First-principles data

| compound | space group | case | theory | result |
|---|---|---|---|---|
| Au₆Se₅Tl₄ | P31m | - | DFT-r2SCAN | shear modulus 4 GPa; Young's modulus 11 GPa |
| ordered Ga₀.₇₅Al₀.₂₅P | P4̄3m | start: r²SCAN | G0W0 from r2SCAN | smallest direct quasiparticle gap from G0W0 on top of r2SCAN 2.50 eV; E_g,dir − E_g (G0W0 on r2SCAN) 0.04 eV |